First-principles data

S [Cmmm, #65], (001) face, d_slab = 7.7 Å
functional: DFT-PBE
DOS within ~0.2 eV of EF: 0.478 states/eV per atom

Fe1 Pd1 [P63/mmc, #194], (10-10) face, d_slab = 7.0 Å
functional: DFT-PBEsol
DOS within ~0.2 eV of EF: 0.819 states/eV per atom
spin polarisation near the Fermi level: -64.79 %
maximum atom-resolved spin moment: 2.960 μB

Ni3Al4 [C2/m], (001) surface, 13.7 Å film
functional: DFT (LDA)
DOS within ~0.2 eV of EF: 0.508 states/eV per atom

Mg1 Zr3 [Pm-3m, #221], (111) face, d_slab = 7.7 Å
functional: PW91
DOS within ~0.2 eV of EF: 1.641 states/eV per atom

Hf1 N3 Zr2 [P-3m1, #164]
functional: vdW-DF-C09
DOS within ~0.2 eV of EF: 0.293 states/eV per atom

Al3Co [Pm-3m], (111) surface, 8.6 Å film
functional: DFT (LDA)
DOS within ~0.2 eV of EF: 0.544 states/eV per atom

theta-TaN [P-6m2], (11-20) surface, 5.9 Å film
functional: DFT (LDA)
DOS within ~0.2 eV of EF: 0.553 states/eV per atom

Sb2 Ti1 [I4/mcm, #140], (101) face, d_slab = 10.8 Å
functional: DFT (LDA)
DOS within ~0.2 eV of EF: 0.676 states/eV per atom

HfTiSi4 [F222], (110) surface, 8.5 Å film
functional: DFT-PBEsol
DOS within ~0.2 eV of EF: 0.596 states/eV per atom

ZrVS2Se2 [Pm], sheet, 2 layers
functional: PBE+D3(BJ)
DOS within ~0.2 eV of EF: 0.483 states/eV per atom
spin polarisation near the Fermi level: 78.28 %
maximum atom-resolved spin moment: 1.125 μB

Ge1 O2, (001) slab, ca. 7 Å thick, outermost germanium exchanged for niobium
functional: DFT-PBEsol
DOS within ~0.2 eV of EF: 0.348 states/eV per atom

Na2CdSi [F-43m]
functional: DFT-r2SCAN
remark: doubtful
DOS within ~0.2 eV of EF: 0.011 states/eV per atom

In2B [Pnnm], (001) surface, 9.5 Å film
functional: RPBE+D3
DOS within ~0.2 eV of EF: 0.423 states/eV per atom

rock-salt TaC [Fm-3m, #225]
functional: optB88-vdW
DOS within ~0.2 eV of EF: 0.321 states/eV per atom
mean Fermi velocity ⟨vF⟩: 9.441 10⁵ m/s

B2 Y1, (11-20) slab, ca. 12 Å thick, outermost yttrium exchanged for scandium
functional: DFT-PBEsol
DOS within ~0.2 eV of EF: 0.358 states/eV per atom

β-AuSe, (010) face, d_slab = 5.6 Å
functional: DFT-r2SCAN
DOS within ~0.2 eV of EF: 0.442 states/eV per atom